{"formula": "NbRh", "sg": "P2/m, no. 10", "xc": "SCAN", "mean density of states in a window of roughly ±0.2 eV centred on E_F [states/eV per atom]": 0.956}
{"formula": "BaMgAgGa", "sg": "R3m, no. 160", "xc": "WC", "mean density of states in a window of roughly ±0.2 eV centred on E_F [states/eV per atom]": 0.649, "average v_F [10⁵ m/s]": 3.532}
{"formula": "LaAgO3", "sg": "Pm-3m, no. 221", "case": "lattice fixed to that of LaCuO3", "xc": "r2SCAN+rVV10", "mean density of states in a window of roughly ±0.2 eV centred on E_F [states/eV per atom]": 0.138}
{"formula": "Ta7Ni", "sg": "I4/mmm, no. 139", "case": "lattice fixed to that of V7Ni", "xc": "DFT (LDA)", "mean density of states in a window of roughly ±0.2 eV centred on E_F [states/eV per atom]": 0.591}
{"formula": "PdGa6", "sg": "P4/mmm", "xc": "TPSS", "mean density of states in a window of roughly ±0.2 eV centred on E_F [states/eV per atom]": 0.334}
{"formula": "WPd3Cu2", "sg": "P4/mmm", "xc": "DFT-PBEsol", "mean density of states in a window of roughly ±0.2 eV centred on E_F [states/eV per atom]": 0.575}
{"formula": "CaRu2S5O", "sg": "Cm, no. 8", "case": "+2% strain applied along the [100] axis", "xc": "DFT-r2SCAN", "mean density of states in a window of roughly ±0.2 eV centred on E_F [states/eV per atom]": 0.376, "E_strain [meV/atom]": 2.225, "uniaxial stress (+ tensile, − compressive) [GPa]": 2.201}
{"formula": "TaW5Mo4", "sg": "P4/mmm, no. 123", "case": "(001) plane strained biaxially by +1.5%", "xc": "DFT-PBEsol", "remark": "doubtful", "mean density of states in a window of roughly ±0.2 eV centred on E_F [states/eV per atom]": 0.556}
{"formula": "Ca6In2O", "sg": "Fm-3m, no. 225", "case": "(110) plane strained biaxially by -1%", "xc": "PBEsol+D3(BJ)", "mean density of states in a window of roughly ±0.2 eV centred on E_F [states/eV per atom]": 1.061}
{"formula": "TaV2Cr4Mo", "sg": "Pmmm, no. 47", "xc": "LAK", "mean density of states in a window of roughly ±0.2 eV centred on E_F [states/eV per atom]": 0.665}
{"formula": "Sr3Zn2Sn2", "sg": "Immm", "case": "-1.5% biaxial strain in the (001) plane", "xc": "DFT-r2SCAN", "mean density of states in a window of roughly ±0.2 eV centred on E_F [states/eV per atom]": 0.454, "E_strain [meV/atom]": 4.085, "average in-plane stress (σ_xx + σ_yy)/2 (tensile > 0) [GPa]": -1.257}
{"formula": "AuNi3Sn3", "sg": "Cm, no. 8", "xc": "DFT-r2SCAN", "mean density of states in a window of roughly ±0.2 eV centred on E_F [states/eV per atom]": 0.440}
{"formula": "SrY2S3", "sg": "Immm, no. 71", "xc": "DFT-PBEsol", "mean density of states in a window of roughly ±0.2 eV centred on E_F [states/eV per atom]": 0.347, "energy relative to the P-3m1 (form 1) phase [meV/atom]": 31.27}
{"formula": "CoPtNi3Al3", "sg": "Amm2, no. 38", "case": "ε_biax = +1.5% in the (010) plane, all other strains zero", "xc": "DFT-r2SCAN", "mean density of states in a window of roughly ±0.2 eV centred on E_F [states/eV per atom]": 0.607, "E_strain [meV/atom]": 7.397, "average in-plane stress (σ_xx + σ_yy)/2 (tensile > 0) [GPa]": 6.338}
{"formula": "Ba3GaAlSn2", "sg": "Imm2, no. 44", "xc": "BEEF-vdW", "mean density of states in a window of roughly ±0.2 eV centred on E_F [states/eV per atom]": 0.364}
{"formula": "FePdNi", "sg": "P-6m2, no. 187", "xc": "DFT-PBEsol", "mean density of states in a window of roughly ±0.2 eV centred on E_F [states/eV per atom]": 0.807, "average v_F [10⁵ m/s]": 3.329, "spin polarization near the Fermi level [%]": -65.29, "G_H [GPa]": 81.44, "E_Hill [GPa]": 215.4, "largest on-site spin moment [μB]": 2.859}
{"formula": "Ga4PBi3", "sg": "R3m, no. 160", "xc": "DFT-PBEsol", "mean density of states in a window of roughly ±0.2 eV centred on E_F [states/eV per atom]": 0.115}
{"formula": "Mn3Co3Ni2", "sg": "Immm, no. 71", "case": "(100) plane strained biaxially by +3%", "xc": "WC", "mean density of states in a window of roughly ±0.2 eV centred on E_F [states/eV per atom]": 1.096, "spin polarization near the Fermi level [%]": 26.49, "largest on-site spin moment [μB]": 2.797}
{"formula": "Te3Se4", "sg": "C2/m, no. 12", "case": "6 GPa", "xc": "HSE06+D3(BJ)", "mean density of states in a window of roughly ±0.2 eV centred on E_F [states/eV per atom]": 0.273}
{"formula": "A15 V3Pt", "sg": "Pm-3n, no. 223", "case": "(001) plane strained biaxially by -2%", "xc": "DFT (LDA)", "mean density of states in a window of roughly ±0.2 eV centred on E_F [states/eV per atom]": 1.391}
{"formula": "CrHfPt6", "sg": "P4/mmm", "xc": "DFT (LDA)", "mean density of states in a window of roughly ±0.2 eV centred on E_F [states/eV per atom]": 0.973, "spin polarization near the Fermi level [%]": 60.70, "largest on-site spin moment [μB]": 2.712}
{"formula": "PdAuIn", "sg": "I4mm, no. 107", "case": "-2.25% strain applied along the [001] axis", "xc": "r2SCAN+rVV10", "mean density of states in a window of roughly ±0.2 eV centred on E_F [states/eV per atom]": 0.342, "average v_F [10⁵ m/s]": 10.93}
{"formula": "LaPtAlO6", "sg": "P312, no. 149", "case": "(10-10) plane strained biaxially by -3%", "xc": "vdW-DF3-opt1", "mean density of states in a window of roughly ±0.2 eV centred on E_F [states/eV per atom]": 0.854}
{"formula": "V4Pd3Pt", "sg": "Fmm2, no. 42", "xc": "DFT-PBEsol", "mean density of states in a window of roughly ±0.2 eV centred on E_F [states/eV per atom]": 1.173}